Calculated properties

1T-PtSe2 (P-3m1) by rVV10 => density of states N(E) averaged over approximately EF ± 0.4 eV 0.300 states/eV per atom
trigonal BiCo₂O₆ (P3̄1m, #162) by HISS => highest spin moment of any atom 0.239 μB
monoclinic TlCsTeSe₂(010) (C2/m, #12), 8.1 Å thick by GGA-PBEsol => ionisation energy 3.9 eV
monoclinic MnB₃ (C2/m, #12) by PBEsol+DMFT => calculated energy gap 0.0 eV
monoclinic Au (C2/m, #12), substitutional Pd (site 2 of 2), on 1 of 27 sublattice sites by GGA-PBEsol => substitution energy E_sub -0.3 eV
monoclinic GaCsSe₂ (C2/c, #15), neutral Ga vacancy, 32-atom host supercell, chemical potentials taken from the elemental phases by r2SCAN+D3(BJ)-ATM (remark: doubtful: it includes the strain energy of another functional's geometry) => formation energy E_f 3.9 eV
monoclinic ZnCu₃Pt(100) (C2/m, #12), 8.2 Å thick by rMS-RPBEl => vacuum work function 4.1 eV
CsCl-type CoSi (Pm-3m) by PBEsol+DMFT => largest paramagnetic-state d-shell local moment at long times 0.264 μB, largest equal-time local magnetic moment of any d shell 1.314 μB
rhombohedral Zn₂Hg₂CdS₅ (R3m, #160) by HSEsol+SOC => calculated smallest valence-to-conduction band gap at the same k-point 1.136 eV, reciprocal of the direction-averaged inverse hole effective mass 0.350 m0
orthorhombic SnZrSe₄ (Pmn2₁, #31) by rVV10 => volume 27 Å^3/atom
tetragonal PtPdGe (I4̄m2, #119) by HSE => density of states N(E) averaged over approximately EF ± 0.4 eV 0.230 states/eV per atom
cubic RhPSe(001) (P2₁3, #198), 11.6 Å thick by HSE => ionisation energy 5.5 eV
TaPt (P4/nmm), (110) surface, 14.2 Å film by EAM (force field) => surface formation energy 2.0 J m⁻²
tetragonal La₄GeAs₂ (I4̄2d, #122), Pb on the Ge site, on 1 of 4 sublattice sites by GGA-PBEsol => density of states N(E) averaged over approximately EF ± 0.4 eV 0.775 states/eV per atom
monoclinic TaCoBaO₅ (C2/c, #15) by HSE => calculated largest eigenvalue gap in the neighborhood of the Fermi level 2.400 eV, calculated HOMO-LUMO gap 2.400 eV, highest spin moment of any atom 3.037 μB
trigonal Al₃B₃P₄As₂ (P3m1, #156) by r²SCAN => unit-cell parameter a 3.585 Å, c lattice constant 18.04 Å